Calculated properties

| Compound | Symmetry | Case | Method | Remark | Result |
|---|---|---|---|---|---|
| orthorhombic LiLaSn<sub>2</sub> | Cmcm, No. 63 | Lu dopant on a La site (LuLa), with 25% lutetium | DFT (PBEsol) | doubtful: this method may have relaxed the cell to another structure than the given one | electronic density of states near the Fermi level (within about 0.4 eV) 0.326 states/eV per atom |
| Ta2W3S10 | P1 | Br substituting for S (site 10 of 10), 1 in 20 | DFT (PBEsol) | - | electronic density of states near the Fermi level (within about 0.4 eV) 0.292 states/eV per atom |
| orthorhombic Sr<sub>4</sub>MgZn<sub>3</sub> | Pmm2, No. 25 | La dopant on a Sr site (LaSr) (next to 2 Mg and 5 Zn), 1 out of 16 | hybrid DFT (HSE06) | - | electronic density of states near the Fermi level (within about 0.4 eV) 0.790 states/eV per atom |
| GdNiO3 | R-3c | N substituting for O, 16.7% N | hybrid DFT (HSE06) | - | electronic density of states near the Fermi level (within about 0.4 eV) 0.117 states/eV per atom; spin polarisation of the electronic states near the Fermi level 99.83 %; total spin moment per cell 15 μB; maximum local spin moment 6.941 μB |